Simulation summary

Task: estimate the PET-OMAD-S (machine-learned potential) result for the (010) surface of Ga3AlP2As2 (Cm) (3.9 Å film).
Answer: surface energy σ 0.7 J m⁻²

Task: estimate the vdW-DF-cx result for ScSn3(0001) surface (P63/mmc) (5.6 Å thin film) (remark: doubtful: it includes the strain energy of another functional's geometry).
Answer: surface energy σ 0.6 J m⁻²

Task: estimate the SevenNet-l3i5 (machine-learned potential) result for epsilon-AuSn2(1 0 0) surface (6.9 Å thin film).
Answer: surface energy σ 0.3 J m⁻²

Q: What does SevenNet-0+D3(BJ) (machine-learned potential) give for Mg2OsH6(1 1 1) surface (Fm-3m) (3.8 Å thin film)?
A: The surface energy σ is 0.7 J m⁻².

Q: What does PET-MAD-S 1.6 (machine-learned potential) give for NbWSi4(1 0 0) surface (C2/m) (12.1 Å thin film)?
A: The surface energy σ is 2.0 J m⁻².

Task: estimate the DFT (LDA) result for Be3Mn(1 1 1) surface (Pm-3m) (7.4 Å thin film) (remark: doubtful: it includes the strain energy of another functional's geometry).
Answer: surface energy σ 2.8 J m⁻²

Task: estimate the DFT-r2SCAN result for cubic BAs(1 1 0) surface (F-43m) (20.4 Å thin film).
Answer: surface energy σ 1.6 J m⁻²

Task: estimate the DFT-r2SCAN result for the (0001) surface of hexagonal WSi2 (P6422) (11.1 Å film) (remark: doubtful: it includes the strain energy of another functional's geometry).
Answer: surface energy σ 2.0 J m⁻²